Simulation summary

Within PBE+D3(BJ), GaSe (P63/mmc) (started as wurtzite) is found to have an average DOS within approximately ±0.2 eV of the Fermi level of 0.328 states/eV per atom, a mean carrier speed at the Fermi energy of 6.074 10⁵ m/s and a ΔE relative to P-6m2 of 254.3 meV per atom.
InCuTb (P-62m) (under biaxial strain of -2.25% in the (0001) plane) was studied in DFT-r2SCAN, where its average DOS within approximately ±0.2 eV of the Fermi level equals 0.590 states/eV per atom, its spin polarization near EF equals -19.89 % and its largest local spin magnetic moment μ_spin equals 6.127 μB.
Within PBE+D3(BJ), vanadium diselenide (P-3m1) is found to have an average DOS within approximately ±0.2 eV of the Fermi level of 0.710 states/eV per atom, a mean carrier speed at the Fermi energy of 3.228 10⁵ m/s, a spin polarization near EF of 0.30 % and a largest local spin magnetic moment μ_spin of 0.351 μB.
ordered NiGe0.5Si0.5 (Pmc21) was studied in DFT-PBE, where its average DOS within approximately ±0.2 eV of the Fermi level equals 0.305 states/eV per atom.
Within AM05, CuBa2TeSe6 (I4/m) is found to have an average DOS within approximately ±0.2 eV of the Fermi level of 0.240 states/eV per atom.
L12 ScAl3 (Pm-3m) (-0.75% biaxial strain in the (001) plane) was studied in DFT (LDA), where its average DOS within approximately ±0.2 eV of the Fermi level equals 0.326 states/eV per atom and its mean carrier speed at the Fermi energy equals 7.154 10⁵ m/s.
Au2Na (Fd-3m) was studied in DFT-r2SCAN, where its average DOS within approximately ±0.2 eV of the Fermi level equals 0.239 states/eV per atom.
Within DFT-PBEsol, TaSSe (P-6m2) (on the lattice of ReSSe) is found to have an average DOS within approximately ±0.2 eV of the Fermi level of 0.966 states/eV per atom.
Within rev-vdW-DF2, ordered Ga0.5Al0.5 (Cm) is found to have an average DOS within approximately ±0.2 eV of the Fermi level of 0.392 states/eV per atom.
Within DFT (LDA), In3NSb2 (Immm) (at 3 GPa) is found to have an average DOS within approximately ±0.2 eV of the Fermi level of 0.310 states/eV per atom.
NbSiC2 (P3m1) was studied in revPBE, where its average DOS within approximately ±0.2 eV of the Fermi level equals 0.380 states/eV per atom.
Ag (Fm-3m) (at 5 GPa) was studied in vdW-DF, where its average DOS within approximately ±0.2 eV of the Fermi level equals 0.269 states/eV per atom, its mean carrier speed at the Fermi energy equals 14.31 10⁵ m/s, its intraband plasma frequency ωp (isotropic average) equals 9.129 eV and its product of resistivity and electron mean free path, averaged over directions equals 8.708 10⁻¹⁶ Ω m². In the lab, Ag (Fm-3m) at ambient pressure shows a plasma energy of 9.12 eV (Drude model).